Calculated properties

* SbB3O6 (space group C2): PET-OMAD-S (machine-learned potential) volume 11 Å³/atom
* Al2PSb (space group P3m1, #156), +3% biaxial strain in the (0001) plane, other dimensions held: PET-OMAD-S (machine-learned potential) lowest optical-branch frequency at the BZ center (negative for an imaginary mode) 72.75 cm-1
* BaSrAg4Ge2Si2 (space group Amm2, #38), +4.5% biaxial strain in the (001) plane: GGA-PBEsol volume 22 Å³/atom
* NbSiAs (space group P4/nmm, #129), on the lattice of NbSiSb: BLYP density of electronic states g(E) within roughly 0.2 eV on either side of the Fermi level 0.310 states/eV per atom
* BaCuSn3 (space group I4mm, #107), +1% biaxial strain in the (100) plane: r2SCAN meta-GGA lowest optical-branch frequency at the BZ center (negative for an imaginary mode) 65.58 cm-1
* Al2IBr (space group C2/m, #12): optPBE-vdW directional harmonic mean hole mass ⟨1/m_h*⟩⁻¹ 0.293 m_0
* Zr4RhCu (space group Cmmm, #65), on the lattice of Ti4RhCu: MACE-MPA-0 (machine-learned potential) lowest optical-branch frequency at the BZ center (negative for an imaginary mode) 84.45 cm-1
* RuPdSi (space group P4/nmm, #129): GGA-PBEsol density of electronic states g(E) within roughly 0.4 eV on either side of the Fermi level 0.989 states/eV per atom, max. Γ phonon freq. (computed cell) 423.5 cm-1
* Ga4PN2Sb (space group P-4m2, #115): r2SCAN meta-GGA (remark: without LO-TO splitting) ω_max(Γ) 516 cm-1
* Ga2Al3P3As2 (space group Imm2, #44): r2SCAN meta-GGA volume 21 Å³/atom
* Sc2AlN3 (space group Pmmm, #47): r2SCAN meta-GGA E_form -1.8 eV atom⁻¹
* Ag4In (space group I4/m): r2SCAN meta-GGA unit cell dimension a 6.581 Å, unit-cell edge length c 4.188 Å, mass density 10.00 g/cm3, mean nearest-neighbor separation 2.918 Å, mean bond length at the Ag site for 12-fold coordination 2.948 Å